First-principles data

Compound  Functional  Remark  Contact angle [°]
NiAl (110) bonded to matlockite-type LaOBr (001)  r²SCAN+rVV10  this method failed a lab check: a work of adhesion's change between two substrates  153
CuZn (110) bonded to C (0001) (graphite type)  r²SCAN+rVV10  this method failed its lab check  141